Computed values

At the r²SCAN+rVV10 level, Ba3BAsS7 (Pnma) shows an average on-site harmonic force constant for barium of 61 N/m, an average on-site harmonic force constant for boron of 291 N/m, an average on-site harmonic force constant for arsenic of 342 N/m and an average on-site harmonic force constant for sulfur of 132 N/m. According to r²SCAN+rVV10, pilsenite (Bi4Te3) has an average on-site harmonic force constant for bismuth of 76 N/m and an average on-site harmonic force constant for tellurium of 64 N/m. According to r2SCAN, Mg5CdO6 (C2/m) has an average on-site harmonic force constant for magnesium of 166 N/m, an average on-site harmonic force constant for cadmium of 212 N/m and an average on-site harmonic force constant for oxygen of 177 N/m. At the r²SCAN+U+rVV10 level, alpha-CoI2 (P-3m1) shows an average on-site harmonic force constant for cobalt of 67 N/m and an average on-site harmonic force constant for iodine of 65 N/m. According to r²SCAN+rVV10, Sr3SeS2 (P-3m1) has an average on-site harmonic force constant for strontium of 84 N/m, an average on-site harmonic force constant for selenium of 83 N/m and an average on-site harmonic force constant for sulfur of 78 N/m. At the r2SCAN level, Pb2O(SO4) (C2/m) shows an average on-site harmonic force constant for lead of 113 N/m, an average on-site harmonic force constant for sulfur of 1152 N/m and an average on-site harmonic force constant for oxygen of 287 N/m. According to r²SCAN+rVV10, K3SiTe3 (C2/m) has an average on-site harmonic force constant for potassium of 25 N/m, an average on-site harmonic force constant for silicon of 191 N/m and an average on-site harmonic force constant for tellurium of 77 N/m. At the r2SCAN level, Ba3HfIr2O9 (P63/mmc) shows an average on-site harmonic force constant for barium of 92 N/m, an average on-site harmonic force constant for hafnium of 332 N/m, an average on-site harmonic force constant for iridium of 651 N/m and an average on-site harmonic force constant for oxygen of 190 N/m.